At the r²SCAN level, the Si-terminated fluorite CoSi2(111) / C54 TiSi2(001) junction (listed from the bottom up, matched at 7:4 surface cells, strained by up to 2.3%, each crystal's close-packed rows turned from the last one's by 10°, with a the shortest axis and c the longest) (remark: an idealized interface) shows an area-normalized net Bader charge of the bottom CoSi2 slab of -2.9 e/nm² and an areal net Bader charge of the upper TiSi2 of 2.9 e/nm².

According to r²SCAN, the Si-terminated fluorite CoSi2(111) / about 5 Å of melt-quenched TaN / Si-terminated fluorite CoSi2(111) junction (the lowest in energy of 3 small samples, listed from the bottom up, close-packed rows parallel, the two leads aligned) (remark: a learned potential made the glass; the film has reacted with the leads) has an area-normalized net Bader charge of the bottom CoSi2 slab of 1.7 e/nm², an areal Bader charge density of the TaN of -0.1 e/nm² and an areal net Bader charge of the upper CoSi2 of -1.6 e/nm².

At the r²SCAN+rVV10 level, the Si-terminated fluorite CoSi2(111) / one sheet of graphene / Si-terminated fluorite CoSi2(111) junction (listed from the bottom up, matched at 3:7:3 surface cells, each crystal's close-packed rows turned from the last one's by 11° then 11°, the two leads aligned, taking the sheet's zigzag rows) (remark: an idealized interface) shows an area-normalized net Bader charge of the bottom CoSi2 slab of 0.0 e/nm², a net Bader charge per area of the graphene of -0.1 e/nm² and an areal net Bader charge of the upper CoSi2 of 0.0 e/nm².

According to r²SCAN, the Si-terminated fluorite CoSi2(111) / 4 atomic planes of hcp Ru(0001) / Si-terminated fluorite CoSi2(111) junction (listed from the bottom up, matched at 7:13:7 surface cells, strained by up to 1.3%, each crystal's close-packed rows turned from the last one's by 5° then 5°, the two leads aligned) (remark: an idealized interface) has an area-normalized net Bader charge of the bottom CoSi2 slab of 2.4 e/nm², a net Bader charge per unit area of the Ru of -4.7 e/nm² and an areal net Bader charge of the upper CoSi2 of 2.4 e/nm².